Calculated properties

WSe2, ultrathin sheet by PBE0@PBE -> electron affinity (EA) 2.8 eV
Ge2SSe, ultrathin sheet by r2SCAN+rVV10 -> electron affinity (EA) 3.2 eV
Sn4S5Se3, ultrathin sheet, -1% in-plane uniaxial strain perpendicular to the shortest lattice vector by DFT (LDA) (remark: doubtful) -> electron affinity (EA) 5.4 eV
CuF2, ultrathin sheet by PBE+U -> electron affinity (EA) 5.5 eV
ZrTiSn2S8, ultrathin sheet, in-plane strain: -1.5%, biaxial by DFT-PBE -> electron affinity (EA) 6.3 eV
CaCdCl4, ultrathin sheet, -1.5% in-plane uniaxial strain perpendicular to the shortest lattice vector by DFT (r2SCAN) -> electron affinity (EA) 3.7 eV
Sb2SeTe2, ultrathin sheet, uniaxial ε = -0.75% along the shortest lattice translation by r2SCAN+D3(BJ) (remark: doubtful) -> electron affinity (EA) 4.1 eV
Al2TeSe, ultrathin sheet by r2SCAN+D3(BJ) (remark: doubtful) -> electron affinity (EA) 3.6 eV
MoSeTe, ultrathin sheet by DFT (r2SCAN) (remark: doubtful) -> electron affinity (EA) 3.4 eV
SnGeSeTe, ultrathin sheet, -0.8% in-plane uniaxial strain perpendicular to the shortest lattice vector by HSE06@PBE (remark: doubtful) -> electron affinity (EA) 3.0 eV
WSSe, ultrathin sheet, in-plane strain: -1%, biaxial by DFT-PBE (remark: doubtful) -> electron affinity (EA) 4.0 eV
ScGe2SbS5, ultrathin sheet, uniaxial ε = +2% along the shortest lattice translation by DFT (LDA) (remark: doubtful) -> electron affinity (EA) 5.9 eV
WMo3O12, ultrathin sheet, in-plane strain: +2%, biaxial by DFT (r2SCAN) (remark: doubtful) -> electron affinity (EA) 7.0 eV
VSSe, ultrathin sheet by DFT (r2SCAN) -> electron affinity (EA) 5.5 eV
ZrPtS2Se2, ultrathin sheet, in-plane strain: +0.8%, biaxial by DFT-PBEsol (remark: doubtful) -> electron affinity (EA) 5.2 eV
SnMgO2, ultrathin sheet by DFT-PBE -> electron affinity (EA) 2.8 eV